crystal; system; method; remark; result
amorphous InGaZnO_x (In/Ga/Zn molar ratio 2/1/3); "O atom (bonded to 1 In, 1 Ga and 1 Zn; 3.79 Å from the defect) at interstitial H (charge -1; as H on metal; nearest metals Ga at 1.6 Å, Ga at 2.0 Å, Zn at 2.6 Å, Zn at 3.1 Å and In at 3.3 Å)"; r²SCAN; "such values missed their lab check; a learned potential made the glass; usually not the lowest form at this charge"; "¹⁷O C_Q 4.77 MHz; EFG asymmetry parameter η 0.37"
a-InGaZnO4; "O atom (bonded to 2 In, 1 Ga and 1 Zn; to 2 In and 1 Zn without the defect; 2.42 Å from the defect) at an O vacancy (charge +2; the missing O was bonded to 1 In, 1 Ga and 2 Zn; nearest metals Ga at 2.0 Å, Zn at 2.1 Å, Zn at 2.2 Å, In at 2.4 Å and Ga at 3.5 Å)"; r²SCAN; "such values missed their lab check; a learned potential made the glass"; "¹⁷O C_Q 2.81 MHz; EFG asymmetry parameter η 0.48"
amorphous InGaZnO_x (In/Ga/Zn molar ratio 1/3/6); "O atom (bonded to 4 Zn; 2.99 Å from the defect) at interstitial H (charge -1; as H on metal; nearest metals Zn at 1.7 Å, Zn at 1.7 Å, Ga at 2.6 Å, Zn at 2.7 Å and Ga at 3.0 Å)"; HSE06 on r2SCAN geometries; "such values missed their lab check; a learned potential made the glass; usually not the lowest form at this charge; the sign means little, as η is near 1"; ¹⁷O C_Q 2.54 MHz
a-In2O3; "O atom (bonded to 3 In; 3.60 Å from the defect) at an O vacancy holding two H (charge 0; as two H on metals; the missing O was bonded to 4 In; nearest metals In at 2.1 Å, In at 2.4 Å, In at 2.7 Å, In at 2.8 Å and In at 3.5 Å)"; r²SCAN; "such values missed their lab check; a learned potential made the glass; includes a lasting rearrangement of the glass"; "¹⁷O C_Q 5.82 MHz; EFG asymmetry parameter η 0.29"
amorphous In-Ga-Zn oxide (In:Ga:Zn = 4:2:3); "O atom (neighbours Zn at 1.94 Å (which has 4 O), Zn at 2.00 Å (5 O), Zn at 2.01 Å (5 O), In at 2.13 Å (5 O); 3.88 Å from the defect) at interstitial H (charge -1; as H on metal; nearest metals In at 1.7 Å, In at 2.1 Å, Zn at 2.9 Å, Ga at 3.0 Å and In at 3.1 Å)"; r²SCAN; "such values missed their lab check; a learned potential made the glass; usually not the lowest form at this charge"; "¹⁷O C_Q -2.02 MHz; EFG asymmetry parameter η 0.68"
amorphous In-Ga oxide (In:Ga = 2:1); "O atom (bonded to 3 In; to 4 In without the defect; 3.70 Å from the defect) at an O vacancy (charge 0; the missing O was bonded to 1 In and 2 Ga; nearest metals In at 1.7 Å, Ga at 1.8 Å, Ga at 2.5 Å, Ga at 3.3 Å and In at 3.4 Å)"; LAK on r2SCAN geometries; "such values missed their lab check; a learned potential made the glass; includes a lasting rearrangement of the glass"; ¹⁷O C_Q 4.30 MHz
a-Ga2O3; "O atom (bonded to 4 Ga; 3.04 Å from the defect) at interstitial H (charge -1; as H on metal; nearest metals Ga at 1.5 Å, Ga at 3.0 Å, Ga at 3.1 Å, Ga at 3.1 Å and Ga at 3.2 Å)"; LAK on r2SCAN geometries; "such values missed their lab check; a learned potential made the glass; usually not the lowest form at this charge"; ¹⁷O C_Q 4.15 MHz
indium zinc oxide (amorphous, 1 In per 1 Zn); "O atom (bonded to 2 In and 3 Zn; 3.38 Å from the defect) at an O vacancy (charge 0; the missing O was bonded to 2 In and 1 Zn; nearest metals Zn at 1.7 Å, In at 1.7 Å, In at 2.1 Å, In at 3.2 Å and In at 3.4 Å)"; LAK on r2SCAN geometries; "such values missed their lab check; a learned potential made the glass; the sign means little, as η is near 1"; ¹⁷O C_Q -1.72 MHz
amorphous InGaZnO_x (In/Ga/Zn molar ratio 1/1/2); "O atom (bonded to 1 In, 1 Ga and 1 Zn; 3.30 Å from the defect) at an O vacancy holding one H (charge -1; as H on metal; the missing O was bonded to 1 In, 1 Ga and 2 Zn; nearest metals Zn at 2.1 Å, In at 2.3 Å, Zn at 2.3 Å, Ga at 2.5 Å and Ga at 3.4 Å)"; r²SCAN; "such values missed their lab check; a learned potential made the glass; metals trap two of the electrons, and in HSE06 such forms are almost never as stable as charge +1; includes a lasting rearrangement of the glass"; "¹⁷O C_Q -3.16 MHz; EFG asymmetry parameter η 0.82"
amorphous InGaZnO_x (In/Ga/Zn molar ratio 3/1/1); "O atom (bonded to 4 In; 3.27 Å from the defect) at an O vacancy (charge 0; the missing O was bonded to 3 In; nearest metals In at 1.7 Å, In at 2.0 Å, In at 2.6 Å, Zn at 3.3 Å and In at 3.6 Å)"; LAK on r2SCAN geometries; "such values missed their lab check; a learned potential made the glass"; ¹⁷O C_Q -2.28 MHz
amorphous InGaZnO_x (In/Ga/Zn molar ratio 3/1/2); "O atom (bonded to 3 In; 3.12 Å from the defect) at an O vacancy (charge 0; the missing O was bonded to 2 In and 1 Ga; nearest metals In at 1.7 Å, In at 1.9 Å, Ga at 2.3 Å, In at 3.3 Å and In at 3.7 Å)"; HSE06 on r2SCAN geometries; "such values missed their lab check; a learned potential made the glass; it may ionize in a larger cell"; ¹⁷O C_Q 6.55 MHz
amorphous InGaZnO_x (In/Ga/Zn molar ratio 1/3/2); "O atom (bonded to 1 In, 2 Ga and 1 Zn; to 1 In, 1 Ga and 1 Zn without the defect; 3.85 Å from the defect) at an O vacancy (charge +2; the missing O was bonded to 1 In and 2 Ga; nearest metals Ga at 2.2 Å, In at 2.6 Å, Ga at 3.0 Å, Zn at 3.4 Å and In at 3.5 Å)"; LAK on r2SCAN geometries; "such values missed their lab check; a learned potential made the glass; includes a lasting rearrangement of the glass; the sign means little, as η is near 1"; ¹⁷O C_Q 2.12 MHz
amorphous In-Ga-Zn oxide (In:Ga:Zn = 5:1:3); "O atom (bonded to 3 In; to 3 In and 1 Ga without the defect; 3.17 Å from the defect) at an O vacancy holding one H (charge +1; as H on metal; the missing O was bonded to 3 In and 1 Zn; nearest metals In at 1.9 Å, In at 2.5 Å, In at 2.5 Å, Zn at 2.6 Å and In at 3.3 Å)"; LAK on r2SCAN geometries; "such values missed their lab check; a learned potential made the glass; includes a lasting rearrangement of the glass"; ¹⁷O C_Q 3.14 MHz
amorphous InGaZnO_x (In/Ga/Zn molar ratio 1/2/1); "O atom (bonded to 1 In and 2 Ga; 3.85 Å from the defect) at interstitial H (charge +1; as a hydroxyl; nearest metals Ga at 2.3 Å, Zn at 2.4 Å, Ga at 2.5 Å, Zn at 2.7 Å and Ga at 2.9 Å)"; r²SCAN; "such values missed their lab check; a learned potential made the glass"; "¹⁷O C_Q 4.80 MHz; EFG asymmetry parameter η 0.28"
indium zinc oxide (amorphous, 1 In per 3 Zn); "O atom (bonded to 3 In and 1 Zn; to 3 In and 2 Zn without the defect; 2.98 Å from the defect) at interstitial H (charge -1; as H on metal; nearest metals Zn at 1.7 Å, Zn at 1.7 Å, Zn at 2.9 Å, In at 2.9 Å and Zn at 3.1 Å)"; LAK on r2SCAN geometries; "such values missed their lab check; a learned potential made the glass; usually not the lowest form at this charge"; ¹⁷O C_Q 1.44 MHz
indium zinc oxide (amorphous, 1 In per 2 Zn); O atom (bonded to 3 In and 2 Zn at 2.06 to 2.54 Å), melt-quench model no. 2, without defects; LAK on r2SCAN geometries; "such values missed their lab check; a learned potential made the glass"; ¹⁷O C_Q -1.40 MHz
amorphous InGaZnO_x (In/Ga/Zn molar ratio 2/1/2); "O atom (bonded to 1 In and 2 Ga; 3.79 Å from the defect) at interstitial H (charge -1; as H on metal; nearest metals Zn at 1.7 Å, Zn at 1.7 Å, In at 2.7 Å, In at 3.2 Å and Zn at 3.4 Å)"; HSE06 on r2SCAN geometries; "such values missed their lab check; a learned potential made the glass; usually not the lowest form at this charge"; ¹⁷O C_Q 5.23 MHz
amorphous In-Ga-Zn oxide (In:Ga:Zn = 2:1:1); "O atom (bonded to 1 In, 1 Ga and 1 Zn; 3.24 Å from the defect) at interstitial H (charge +1; as a hydroxyl; nearest metals In at 2.4 Å, In at 2.5 Å, Ga at 2.6 Å, In at 2.8 Å and In at 3.0 Å)"; HSE06 on r2SCAN geometries; "such values missed their lab check; a learned potential made the glass"; ¹⁷O C_Q 4.78 MHz
amorphous In-Ga-Zn oxide (In:Ga:Zn = 2:2:1); "O atom (bonded to 2 Ga; 3.29 Å from the defect) at interstitial H (charge +1; as a hydroxyl; nearest metals Ga at 2.5 Å, Ga at 2.5 Å, In at 2.6 Å, Ga at 2.7 Å and In at 3.1 Å)"; r²SCAN; "such values missed their lab check; a learned potential made the glass"; "¹⁷O C_Q -5.78 MHz; EFG asymmetry parameter η 0.72"
amorphous InGaZnO_x (In/Ga/Zn molar ratio 1/1/4); "O atom (bonded to 1 In and 3 Zn; 3.34 Å from the defect) at an O vacancy holding one H (charge -1; as H on metal; the missing O was bonded to 4 Zn; nearest metals Zn at 1.5 Å, Zn at 1.7 Å, In at 2.1 Å, Zn at 2.7 Å and Zn at 3.3 Å)"; HSE06 on r2SCAN geometries; "such values missed their lab check; a learned potential made the glass; it may ionize in a larger cell; metals trap two of the electrons, and in HSE06 such forms are almost never as stable as charge +1"; ¹⁷O C_Q 3.05 MHz
amorphous In-Ga-Zn oxide (In:Ga:Zn = 5:1:6); "O atom (bonded to 2 In and 1 Zn; to 3 In and 1 Zn without the defect; 3.11 Å from the defect) at interstitial H (charge +1; as a hydroxyl; nearest metals Zn at 2.5 Å, Zn at 2.6 Å, In at 2.7 Å, In at 3.0 Å and Zn at 3.3 Å)"; LAK on r2SCAN geometries; "such values missed their lab check; a learned potential made the glass"; ¹⁷O C_Q 4.07 MHz
amorphous In-Ga-Zn oxide (In:Ga:Zn = 4:1:1); "O atom (bonded to 2 In and 2 Ga; 3.00 Å from the defect) at an O vacancy holding one H (charge +1; as H on metal; the missing O was bonded to 2 In and 2 Ga; nearest metals Ga at 1.8 Å, Ga at 2.0 Å, In at 2.3 Å, In at 2.4 Å and Ga at 3.4 Å)"; LAK on r2SCAN geometries; "such values missed their lab check; a learned potential made the glass"; ¹⁷O C_Q 1.53 MHz
amorphous In-Ga oxide (In:Ga = 1:1); "O atom (bonded to 2 In and 1 Ga; 3.12 Å from the defect) at interstitial H (charge -1; as H on metal; nearest metals Ga at 1.7 Å, In at 2.0 Å, Ga at 3.3 Å, In at 3.3 Å and In at 3.4 Å)"; r²SCAN; "such values missed their lab check; a learned potential made the glass; usually not the lowest form at this charge"; "¹⁷O C_Q -5.28 MHz; EFG asymmetry parameter η 0.87"
indium zinc oxide (amorphous, 5 In per 1 Zn); "O atom (bonded to 4 In; 3.12 Å from the defect) at interstitial H (charge -1; as a hydroxyl; nearest metals In at 2.5 Å, In at 2.6 Å, In at 2.6 Å, In at 2.7 Å and In at 3.0 Å)"; LAK on r2SCAN geometries; "such values missed their lab check; a learned potential made the glass; it may ionize in a larger cell; metals trap two of the electrons, and in HSE06 such forms are almost never as stable as charge +1; includes a lasting rearrangement of the glass"; ¹⁷O C_Q 3.57 MHz